Simulation summary

We ran r2SCAN+rVV10 on a cluster of 3 ruthenium atoms on the bare (001) face of C54 TiSi₂ (lowest-energy configuration found, surface reaction allowed) (remark: this method missed its lab check; may include a change of the surface itself; it reacts with the surface, and a lower structure may well be missing; the thin slab distorts; the surface is metastable, as it has a lower form) and found that its binding energy per atom against isolated adatoms (positive if bound) is 0.09 eV, its energy per atom relative to the bulk metal is -1.46 eV and its binding energy per atom against free atoms (positive if bound) is 8.13 eV.

When 3-atom Nb cluster on the Ag(111) surface (most stable cluster geometry obtained, surface reaction not included) is calculated with GGA-PBEsol (remark: the same calculation in r2SCAN+rVV10 missed its lab check), the binding energy per atom against isolated adatoms (positive if bound) is 2.25 eV, the energy to detach one atom as an isolated adatom is 3.06 eV and the energy per atom relative to the bulk metal is 2.36 eV.

We ran GGA-PBEsol on Re_3 on clean ZrN(100) (most stable cluster geometry obtained, surface reaction not included) (remark: the same calculation in r2SCAN+rVV10 missed its lab check) and found that its binding energy per atom against isolated adatoms (positive if bound) is 1.19 eV, its energy to detach one atom as an isolated adatom is 1.92 eV, its energy per atom relative to the bulk metal is 2.77 eV and its binding energy per atom against free atoms (positive if bound) is 6.02 eV.

When a 2-atom Nb cluster on β-Si3N4(10-10) with 4.5 NH2 and 4.5 NH per nm² (lowest form found, unreacted with the surface) is calculated with rev-vdW-DF2 (remark: the same calculation in r2SCAN+rVV10 missed its lab check; may include a change of the surface itself; rests on an intact structure that is metastable against reacting with the surface), the binding energy per atom against isolated adatoms (positive if bound) is 1.82 eV, the energy to detach one atom as an isolated adatom is 3.64 eV and the energy per atom relative to the bulk metal is 3.70 eV.

We ran r2SCAN+rVV10 on Mg_2 on hydroxylated m-HfO₂(1̄11) (2.3 terminal and 2.3 bridging OH groups per nm²) (most stable cluster geometry obtained, surface reaction not included) (remark: this method missed its lab check; may include a change of the surface itself) and found that its binding energy per atom against isolated adatoms (positive if bound) is 0.35 eV, its energy to detach one atom as an isolated adatom is 0.69 eV, its energy per atom relative to the bulk metal is 0.62 eV and its binding energy per atom against free atoms (positive if bound) is 1.20 eV.

We ran rev-vdW-DF2 on Ag_4 on clean rutile TiO₂(110) (most stable cluster geometry obtained, surface reaction not included) (remark: the same calculation in r2SCAN+rVV10 missed its lab check; depends on the slab's thickness) and found that its binding energy per atom against isolated adatoms (positive if bound) is 0.85 eV, its energy to detach one atom as an isolated adatom is 0.68 eV, its energy per atom relative to the bulk metal is 1.09 eV, its binding energy per atom against free atoms (positive if bound) is 1.67 eV and its energy to split into adsorbed clusters of 2 and 2 atoms is 0.47 eV.

We ran r2SCAN+rVV10 on iron cluster (n = 4) on a bare WC(0001) substrate with an tungsten-terminated surface (most stable cluster geometry obtained, surface reaction not included) (remark: this method missed its lab check) and found that its binding energy per atom against isolated adatoms (positive if bound) is 0.19 eV, its energy to detach one atom as an isolated adatom is 0.26 eV, its energy per atom relative to the bulk metal is 0.39 eV, its binding energy per atom against free atoms (positive if bound) is 4.50 eV and its energy to split into adsorbed clusters of 2 and 2 atoms is 0.59 eV.

We ran GGA-PBEsol on ZnO(101̄0)-supported Co_3 (clean surface, wurtzite phase) (most stable cluster geometry obtained, surface reaction not included) (remark: the same calculation in r2SCAN+rVV10 missed its lab check; rests on an intact structure that is metastable against reacting with the surface) and found that its binding energy per atom against isolated adatoms (positive if bound) is 0.70 eV, its energy to detach one atom as an isolated adatom is 1.30 eV, its energy per atom relative to the bulk metal is 2.08 eV and its binding energy per atom against free atoms (positive if bound) is 3.74 eV.

We ran r2SCAN+rVV10 on Fe_3 cluster on TiN(111) with F at 100% of the next-layer N sites (most stable cluster geometry obtained, surface reaction not included) (remark: this method missed its lab check; rests on an intact structure that is metastable against reacting with the surface; an idealized termination) and found that its binding energy per atom against isolated adatoms (positive if bound) is 1.12 eV, its energy to detach one atom as an isolated adatom is 2.13 eV, its energy per atom relative to the bulk metal is 3.19 eV and its binding energy per atom against free atoms (positive if bound) is 1.69 eV.

We ran HSE06+D3(BJ)//r2SCAN+rVV10 on Co_6/m-ZrO₂(1̄11) (clean surface) (most stable cluster geometry obtained, surface reaction not included) (remark: the same calculation in r2SCAN+rVV10 missed its lab check; rests on an intact structure that is metastable against reacting with the surface) and found that its binding energy per atom against isolated adatoms (positive if bound) is 0.97 eV.

We ran RPBE on Pt_5 on clean RuAl(110) (most stable cluster geometry obtained, surface reaction not included) (remark: the same calculation in r2SCAN+rVV10 missed its lab check; a larger cell may hold a lower, longer shape) and found that its binding energy per atom against isolated adatoms (positive if bound) is 0.11 eV, its energy to detach one atom as an isolated adatom is 0.32 eV, its energy per atom relative to the bulk metal is -0.14 eV, its binding energy per atom against free atoms (positive if bound) is 4.97 eV and its energy to split into adsorbed clusters of 3 and 2 atoms is 0.23 eV.